First-principles data

| compound | system | functional | remark | result |
|---|---|---|---|---|
| β-Si<sub>3</sub>N<sub>4</sub>(0001) surface terminated with 6.0 NH<sub>2</sub> and 6.0 NH per nm² | band of the Si-N stretch of NH2 bonded to Si (mixed with the motion of the slab's own bonds; 4 modes per cell) at the reacting site before the step Ru(chd)(CO)3 → Ru(chd)(CO)2* + CO (chd = 1,3-cyclohexadiene), 1.5 nm² cell | r2SCAN+rVV10 | such values missed their lab check in r2SCAN+rVV10 | intensity-weighted ⟨ν̃_harm⟩ 834 1/cm; harmonic frequency with H replaced by D 791 1/cm |
| OH-terminated amorphous InGaZnO<sub>4</sub> (6.9 OH nm⁻²) | band of the O-H stretch of hydrogen-bonded OH bonded to Ga (one mode per cell) at the reacting site before the step O-ZrCl3* + H2O → O-ZrCl2(OH)* + HCl (earlier: ZrCl4 binds at O-H and loses Cl as HCl), 1.2 nm² cell | GGA-PBEsol | such values missed their lab check in r2SCAN+rVV10; one small patch, and a learned potential made the glass; other bonds also changed, which the equation doesn't show | vibrational frequency in the harmonic approximation 3416 1/cm |
| trimethylsilylated α-cristobalite SiO<sub>2</sub>(101) (2.4 OSiMe3/nm², 2.4 OH/nm²) | band of the antisymmetric deformation of CH3 bonded to Si (4 modes per cell) at the reacting site before the step O-H* + SiMe3(NMe2) → O-SiMe3* + HNMe2, 1.6 nm² cell | rev-vdW-DF2 | such values missed their lab check in r2SCAN+rVV10; one of several forms of this termination | intensity-weighted ⟨ν̃_harm⟩ 1409 1/cm |
| otherwise H-covered Si(111) | band of the Ge-Cl stretch of Cl bonded to Ge (one mode per cell) at the reacting site before the step Cl* + H* → HCl(g) (at two neighbouring top atoms (Ge-Cl and Ge-H)), 1.2 nm² cell | rev-vdW-DF2 | - | vibrational frequency in the harmonic approximation 358 1/cm |
| clean Mo(110) | band of the skeletal bend at N bonded to two C and two Mo (mixed with the rock of CH3 bonded to N; symmetric Mo-N stretch of N bonded to two C and two Mo; one mode per cell) at the reacting site before the step NMe2* → NMe* + CH3* (earlier: NMe2 is adsorbed alone), 1.1 nm² cell | GGA-PBEsol | such values missed their lab check in r2SCAN+rVV10 | vibrational frequency in the harmonic approximation 497 1/cm |
| GaN | Sn substitutional on Ga neighboring a F interstitial defect, charge +1, C1 symmetry, local vibrational mode: the highest of 3, mostly of atoms other than the defect's F | HSE06 at r2SCAN's lattice | may lie within the host's longitudinal optical band | vibrational frequency in the harmonic approximation 758 1/cm |
| hydroxylated monoclinic HfO2(-111), with 2.3 terminal OH and 2.3 bridging OH per nm² | gain peak (mostly the symmetric C-H stretch of CH3 bonded to In; the lower in wavenumber of 2 such) in the infrared difference spectrum (after less before, reacting groups only, field normal to the surface, 20 cm-1 line width) of the step O-H* + InMe3 → O-InMe2* + CH4, 1.3 nm² cell | r2SCAN+rVV10 | such values missed their lab check in r2SCAN+rVV10; noisy force constants; the product may have lower forms | vibrational frequency in the harmonic approximation 2998 1/cm |
| Ru(0001), with a quarter layer of O in hcp hollows (2×2) | band of the antisymmetric Ru-C stretch of CH bonded to two C and Ru (the lower in wavenumber of 2 such; 3 modes per cell) at the reacting site after the step RuCp2 → C10H9Ru* + H* (RuCp2 dissociates at a C-H bond of a ring), 1.0 nm² cell | GGA-PBEsol | such values missed their lab check in r2SCAN+rVV10; the product may have lower forms | intensity-weighted ⟨ν̃_harm⟩ 409 1/cm |
| hydroxyl-terminated α-Al<sub>2</sub>O<sub>3</sub>(0001) (15.3 μ-OH/nm²) | band of the rock of CH3 bonded to Si (the 2nd highest in wavenumber of 3 such; 2 modes per cell) at the reacting site before the step O-SiMe3* + AlMe3 → O-AlMe2* + SiMe4 (earlier: SiMe3(NMe2) binds at O-H and loses NMe2 as HNMe2), 1.4 nm² cell | r2SCAN+rVV10 | such values missed their lab check in r2SCAN+rVV10 | intensity-weighted ⟨ν̃_harm⟩ 761 1/cm |